Computed values

| formula | symmetry | functional | result |
|---|---|---|---|
| MnTi₂O₅ | P1̄ | r2SCAN+U | shear modulus 78 GPa; Young's modulus 204 GPa |
| MgSnVO₃F₃ | Pca2₁ | HSE06 | Λ at κ_cum/κL = 0.5 (HSE06 phonon BTE, 300 K) 37.1 nm; HSE06-BTE ratio of four-phonon to total scattering for heat-conducting modes at T = 300 K 3.2 % |